DFT results

ZnBeO2 (Pna21), (320) surface | r2SCAN+rVV10 | surface formation energy: 1.50 J/m2
Ni6GeSb (21-30) surface (P-6m2, #187), without spin polarization | r²SCAN | surface formation energy: 1.61 J/m2
Y2ZrO5 (21-1) surface (P2_1/c, #14) | r²SCAN | surface formation energy: 1.00 J/m2
Ba3RhO5 (Immm), (110) surface | r²SCAN | surface formation energy: 0.88 J/m2
AlB2-type YB2 (10-11) surface | r²SCAN | surface formation energy: 1.80 J/m2
Cs2Hf3Se6 (001) surface (C2/m, #12) | r2SCAN+rVV10 | surface formation energy: 0.31 J/m2
LaNi3Ge2 (0001) surface (P6_3/mmc, #194), without spin polarization | r²SCAN | surface formation energy: 1.52 J/m2
Sr3Ta4O12 (310) surface (Im-3, #204) | r²SCAN | surface formation energy: 1.28 J/m2
Ge2AsTe6 (10-1) surface (C2/c, #15) | r2SCAN+rVV10 | surface formation energy: 0.36 J/m2
B-type Dy2O3 (20-1) surface | r2SCAN+rVV10 | surface formation energy: 1.15 J/m2
TlLaF4 (103) surface (P4/mmm, #123) | r²SCAN | surface formation energy: 0.29 J/m2
NdGaSb2 (110) surface (I-42d, #122) | r2SCAN+rVV10 | surface formation energy: 0.89 J/m2
SrCaFeTaO6 (P21), (11-2) surface | r²SCAN | surface formation energy: 1.33 J/m2
MgNiIn4 (112) surface (Cmcm, #63), without spin polarization | r2SCAN+rVV10 | surface formation energy: 0.80 J/m2
AgCuCdSiTe4 (I-4), (112) surface | r2SCAN+rVV10 | surface formation energy: 0.55 J/m2
LaV3O9 (111) surface (P2_1/m, #11) | r²SCAN | surface formation energy: 0.44 J/m2